Simulation summary

Ge2O6Ti in #15, vanadium atom occupying a Ti lattice site
functional: r2SCAN with HSE06 band edges
transition level above valence band (+1/0): 2.69 eV
transition level below conduction band (+1/0): 2.44 eV
transition level above valence band (0/-1): 3.65 eV
transition level below conduction band (0/-1): 1.48 eV

Er3K4O8Sc in #166, vacancy on the O sublattice (V_O), Wyckoff position 18h (0.16, 0.84, 0.56)
functional: HSE06 hybrid DFT
remark: further charges may be stable; 4f levels left out
transition level above valence band (+2/+1): 2.74 eV
transition level below conduction band (+2/+1): 2.76 eV
transition level above valence band (+1/0): 4.20 eV
transition level below conduction band (+1/0): 1.30 eV

B6Ba2MgO12 in #148, vacancy on the B sublattice (V_B)
functional: HSE06 hybrid DFT
transition level above valence band (-2/-3): 4.93 eV
transition level below conduction band (-2/-3): 2.26 eV

TeZn in #216, I atom occupying a Te lattice site (I_Te)
functional: HSE06 hybrid DFT
transition level above valence band (+1/0): 2.30 eV
transition level below conduction band (+1/0): 0.02 eV

F7SrTa in #11, Ti atom occupying a Ta lattice site (Ti_Ta)
functional: r2SCAN with HSE06 band edges
transition level above valence band (+1/0): 0.76 eV
transition level below conduction band (+1/0): 7.08 eV
transition level above valence band (0/-1): 2.15 eV
transition level below conduction band (0/-1): 5.70 eV
transition level above valence band (-1/-2): 7.53 eV
transition level below conduction band (-1/-2): 0.32 eV

wurtz-stannite Ag2CdGeS4, F atom occupying a S lattice site (F_S), crystallographic site 2a located at 0, 0.38, 0.87
functional: r2SCAN with HSE06 band edges
transition level above valence band (+1/-1): 1.32 eV
transition level below conduction band (+1/-1): 0.43 eV

ErNaO2 in #15, vacancy on the O sublattice (V_O), 8f site, fractional coordinates 0.21, 0.44, 0.21
functional: DD-RSH-CAM
remark: 4f levels left out
transition level above valence band (+2/+1): 3.87 eV
transition level below conduction band (+2/+1): 3.68 eV
transition level above valence band (+1/0): 5.30 eV
transition level below conduction band (+1/0): 2.25 eV
transition level above valence band (0/-1): 7.28 eV
transition level below conduction band (0/-1): 0.27 eV

antifluorite K2PtCl6 in Fm-3m, interstitial Pt
functional: HSE06 hybrid DFT
transition level above valence band (0/-1): 2.58 eV
transition level below conduction band (0/-1): 0.48 eV
transition level above valence band (-1/-2): 2.85 eV
transition level below conduction band (-1/-2): 0.22 eV

hexagonal Si2W in #180, As atom occupying a Si lattice site (As_Si)
functional: HSE06 hybrid DFT
transition level above valence band (+1/0): 0.44 eV
transition level below conduction band (+1/0): 0.00 eV

AsGeSe in #52, Cl atom occupying a Se lattice site (Cl_Se)
functional: HSE06 hybrid DFT
transition level above valence band (+1/0): 1.58 eV
transition level below conduction band (+1/0): 0.72 eV
transition level above valence band (0/-1): 1.59 eV
transition level below conduction band (0/-1): 0.71 eV

NaPO3 in P-1, interstitial Cu
functional: r2SCAN with HSE06 band edges
transition level above valence band (+2/+1): 1.61 eV
transition level below conduction band (+2/+1): 5.59 eV
transition level above valence band (+1/-1): 4.89 eV
transition level below conduction band (+1/-1): 2.31 eV

N3Sc2Y in #164, vacancy on the N sublattice (V_N), 1b site (0, 0, 0.5)
functional: r2SCAN with HSE06 band edges
remark: further charges may be stable; Its formation energy is below zero at every Fermi level, so either the crystal takes up this defect in bulk, or a competing phase that would limit it isn't listed
transition level above valence band (+3/+2): 0.13 eV
transition level below conduction band (+3/+2): 0.79 eV